DFT results

When the second transition state in the aqueous oxidation of the Si-Si bond of Si(GeH3)2(OH)-SiH3 (a cluster model of SiGe) by HO2⁻ (3 further explicit waters, etchant at 1 mol/L, multistep oxidation; at this point: Si-O forms, Si-Si breaks, O-O breaks and 2 H transfers) is calculated with B3LYP-D4/C-PCM, the d(Si–Si) for the bond to the leaving group is 2.428 Å and the abs(ν_imag) is 459 cm^-1. When the first transition state in the aqueous oxidation of the Si-Si bond of SiH2(SiH3)-SiH3 (a cluster model of silicon) by H2O2 with NH3 (3 further explicit waters, etchant at 1 mol/L, its parts already together, multistep oxidation; at this point: Si-O forms and H transfer) is calculated with B3LYP-D4/C-PCM, the d(Si–Si) for the bond to the leaving group is 2.343 Å, the abs(ν_imag) is 85 cm^-1, the length of the forming Si–O bond is 2.305 Å and the bond angle between the attacking and departing groups is 85 °. When the first transition state in the aqueous cleavage of the Si-Si bond of Si(OSiH3)3-SiH3 (a cluster model of silicon under its native oxide) by HF (3 further explicit waters, etchant at 1 mol/L, associative path; at this point: Si-F forms and 2 H transfers) is calculated with B3LYP-D4/C-PCM, the d(Si–Si) for the bond to the leaving group is 2.337 Å, the abs(ν_imag) is 484 cm^-1, the length of the forming Si–F bond is 1.955 Å and the bond angle between the attacking and departing groups is 80 °. When the first transition state in the aqueous oxidation of the Si-Si bond of SiH-Si under the dimer of a nine-atom cage cut from Si(100) and capped with H (a cluster model of silicon) by HO2⁻ (3 further explicit waters, etchant at 1 mol/L, multistep oxidation; at this point: Si-O forms) is calculated with B3LYP-D4/C-PCM (remark: the vibrations don't confirm a saddle), the d(Si–Si) for the bond to the leaving group is 2.345 Å and the abs(ν_imag) is 27 cm^-1. We ran B3LYP-D4/C-PCM on the second intermediate in the aqueous cleavage of the Si-Si bond of SiH3-SiH3 (a cluster model of silicon) by OH⁻ with N(CH3)4⁺ (3 further explicit waters, etchant at 1 mol/L, its parts already together, associative path; at this point: with the bond broken and a new group on the center) and found that its d(Si–Si) for the bond to the leaving group is 4.114 Å, its silicon–oxygen distance in the new bond is 1.661 Å and its ∠(new ligand–central atom–leaving group) is 47 °. We ran B3LYP-D4/C-PCM on the second transition state in the aqueous cleavage of the Si-Si bond of Si(SiH3)2(OH)-SiH3 (a cluster model of silicon) by HO2⁻ (keeping its O-O bond) (3 further explicit waters, etchant at 1 mol/L, associative path; at this point: Si-Si breaks) and found that its d(Si–Si) for the bond to the leaving group is 3.728 Å and its abs(ν_imag) is 37 cm^-1. We ran B3LYP-D4/C-PCM on the second transition state in the aqueous cleavage of the Si-Si bond of SiH3-SiH3 (a cluster model of silicon) by OH⁻ (3 further explicit waters, etchant at 1 mol/L, associative path; at this point: Si-Si breaks) and found that its d(Si–Si) for the bond to the leaving group is 2.697 Å and its abs(ν_imag) is 110 cm^-1. When the first transition state in the aqueous oxidation of the Si-Si bond of Si(OH)3-SiH3 (a cluster model of silicon) by HO2⁻ (1 further explicit water, etchant at 1 mol/L, multistep oxidation; at this point: Si-O forms) is calculated with B3LYP-D4/C-PCM, the d(Si–Si) for the bond to the leaving group is 2.330 Å, the abs(ν_imag) is 72 cm^-1, the length of the forming Si–O bond is 2.390 Å and the bond angle between the attacking and departing groups is 73 °. We ran ωB97X-D3(BJ) on the oxidative addition Pt(CH2CHCH2)2(g) + Si2H6(g) → Pt(CH2CHCH2)2(SiH3)2(g) and found that its product Si-Si distance (bond broken in the reaction) is 3.04 Å, its Mayer bond order of the broken Si–Si bond in the product is 0.19, its Pt–Si internuclear separation for the product's new bond is 2.34 Å, its Pt–Si Mayer bond order in the product (new bond) is 0.82 and its Hirshfeld partial charge on Pt in the reaction product is 0.32 e. When the transition state in the aqueous cleavage of the Si-Si bond of SiH(SiH3)2-SiH3 (a cluster model of silicon) by HF (3 further explicit waters, etchant at 1 mol/L, direct path with no adduct; at this point: Si-F forms, Si-Si breaks and 3 H transfers) is calculated with B3LYP-D4/C-PCM, the d(Si–Si) for the bond to the leaving group is 3.469 Å, the abs(ν_imag) is 578 cm^-1, the length of the forming Si–F bond is 1.666 Å and the bond angle between the attacking and departing groups is 178 °. We ran B3LYP-D4/C-PCM on the first transition state in the aqueous cleavage of the Si-Si bond of SiH(SiH3)2-SiH3 (a cluster model of silicon) by H2F3⁻ (3 further explicit waters, etchant at 1 mol/L, associative path; at this point: Si-F forms and 3 H transfers) and found that its d(Si–Si) for the bond to the leaving group is 2.340 Å, its abs(ν_imag) is 600 cm^-1, its length of the forming Si–F bond is 1.955 Å and its bond angle between the attacking and departing groups is 89 °. We ran B3LYP-D4/C-PCM on the third intermediate in the aqueous cleavage of the Si-Si bond of Si(SiH3)F2-SiH3 (a cluster model of silicon) by water (helped by ethylenediamine) (3 further explicit waters, etchant at 1 mol/L, associative path; at this point: with the bond broken and a new group on the center) and found that its d(Si–Si) for the bond to the leaving group is 4.599 Å, its silicon–oxygen distance in the new bond is 1.576 Å and its ∠(new ligand–central atom–leaving group) is 88 °.